{"formula": "monoclinic wolframite scandium orthoniobate", "case": "Y_Sc, site fraction 1/4", "xc": "r²SCAN+D3(BJ)", "ΔE_sub [eV]": -0.18}
{"formula": "Pt2PdAu9", "sg": "P4/mmm", "xc": "r2SCAN meta-GGA", "lattice parameter along the a axis [angstrom]": 4.068, "c-axis length [angstrom]": 12.23}
{"formula": "Sc6SiSe3S2", "sg": "C2/m", "case": "In substituting for Sc (site 2 of 2), 1 in 18", "xc": "DFT (PBEsol)", "D(E) averaged from about 0.4 eV below to about 0.4 eV above EF [states/eV per atom]": 0.442}
{"formula": "beta-dimagnesium silicate", "case": "Ti_Mg (site 1 of 3), site fraction 1/8", "xc": "LDA+U", "total magnetic moment per cell [μ_B]": 2, "largest local magnetic moment (spin contribution) [μ_B]": 1.654}
{"formula": "NiPd7Cu2Ag2", "sg": "P1", "xc": "MACE-MPA-0 (machine-learned potential)", "vt (polycrystal) [km s⁻¹]": 2.004, "Debye temperature from elastic wave velocities [K]": 272.2}
{"formula": "Cd4ZnS4Se", "sg": "Imm2", "xc": "r²SCAN+D3(BJ)", "volume per atom [A^3/atom]": 24.4}
{"formula": "InZnVF6(11-20) surface", "sg": "P312", "case": "8.0 Å thick", "xc": "HSE06 hybrid DFT", "CBM depth below vacuum [eV]": 3.64}
{"formula": "Ge7SiC4", "sg": "P3m1", "case": "neutral Si_Ge (site 5 of 7), vs. pure elements, 36 atoms/cell", "xc": "HSE06 hybrid DFT", "remark": "doubtful: it includes the strain energy of another functional's geometry", "E_form [eV]": -0.49}
{"formula": "Ti10ON", "sg": "P-1", "xc": "r2SCAN meta-GGA", "average bond length from N to its 6 closest atoms [angstrom]": 2.056}
{"formula": "YScIn2N4", "sg": "P4mm", "xc": "PET-MAD-S 1.6+D3(BJ) (machine-learned potential)", "formation enthalpy [eV atom⁻¹]": -1.08}
{"formula": "LiYbPb(11-20) surface", "sg": "P-6m2", "case": "7.3 Å thick", "xc": "HSE06 hybrid DFT", "calculated band gap [eV]": 0.00}
{"formula": "CsHSe", "case": "(100) surface slab, slab thickness of about 10 Å, indexed in the ordered cell, Cs atoms nearest the surface replaced with Tl", "xc": "DFT (PBEsol)", "valence band maximum below the vacuum level [eV]": 4.83}
{"formula": "Pd2SnPbF12", "sg": "R-3m", "xc": "HSE06 hybrid DFT", "volume per atom [A^3/atom]": 13.5}
{"formula": "Cu2MnSiSe4", "sg": "Pmn2_1", "xc": "mBJ", "largest local magnetic moment (spin contribution) [μ_B]": 4.243}
{"formula": "Al6PAsSb4", "sg": "P1", "case": "Pb_Al (site 6 of 6), site fraction 1/24", "xc": "PET-OMat-S (machine-learned potential)", "ΔE_sub [eV]": 1.39}
{"formula": "Cu2ZnSnS4", "sg": "I-4", "case": "Si substituting for S, 1 in 16", "xc": "HSE06 hybrid DFT", "remark": "doubtful: the cell isn't fully relaxed", "calculated largest gap near EF [eV]": 0.261, "calculated highest occupied to lowest unoccupied eigenvalue gap [eV]": 0.124}